Q: What does HISS give for Li_Hf in monoclinic hafnium oxide (#14) (spin state with total moment 1 μB for defect charge 0 and 0 μB for defect charge -1) (remark: the host also self-traps holes; such barriers missed their lab check, and real ones can be far lower)?
A: The Marcus capture barrier (hole capture at charge -1) is 0.01 eV.

Q: What does DD-r2SCAN give for the v_Si-O_i associate in c-silicon (spin state with total moment 1 μB for defect charge +1 and 0 μB for defect charge 0) (remark: a lower electronic state was found; from an extrapolated curve; such barriers missed their lab check, and real ones can be far lower)?
A: The Marcus capture barrier (hole capture at charge 0) is 0.06 eV.